PBEsol (partly with r²SCAN force constants) + T-matrix and Boltzmann transport predicts that an arsenic-on-nitrogen substitution (As_N) in BN (F-43m) (neutral charge state, defect density 1×10²⁰ cm⁻³) (remark: the same calculation in r2SCAN missed its lab check) has a LTC at 300 K with a 20 nm boundary MFP of 56.6 W/m-K, a LTC at 300 K with a 100 nm boundary MFP of 133 W/m-K and a LTC at 300 K with a 1000 nm boundary MFP of 224 W/m-K.
rev-vdW-DF2//r²SCAN+rVV10 gives the etch step (*O)2SiF2 + HF(g) + NH3(g) → (*O)SiF3 + *OH + NH3(g) (HF breaking the Si-O back bond, with NH3 as the proton's relay) on amorphous SiO₂ surface with 4.1 fluorine atoms per square nanometer (cleavage of the 1.61 Å bond of the Si initially coordinated by F at 1.56 and 1.58 Å and O at 1.60 and 1.61 Å, cell area 1.45 nm²) (remark: r2SCAN+rVV10 missed its lab check on barriers; a barrierless path may exist; a higher saddle may lie on the way; a lower adsorbed state, with the proton already passed, may exist; one patch of a glass that a learned potential made; one site of one small amorphous model; the saddle covers only a later part of the step; the surface is metastable, as it has a lower form) a ΔE‡ relative to the adsorbed reactants of 0.25 eV and an effective activation energy Ea,eff (largest rise from any state to any subsequent state, desorption included) of 0.96 eV.